DFT results

single-layer PtSe$_2$ stacked on polar single-layer In$_2$Te$_3$ with the α-In$_2$Se$_3$ structure (2×2 on √3×√3 cells, rotated by 30°, the polar layer strained to fit, the polar layer's dipole towards PtSe2, which lies on its fourfold side) was studied in rev-vdW-DF2 with spin-orbit coupling (remark: not checked against measurements), where its vacuum-aligned CBM of PtSe$_2$ (vacuum reference below the polar layer) equals -5.152 eV.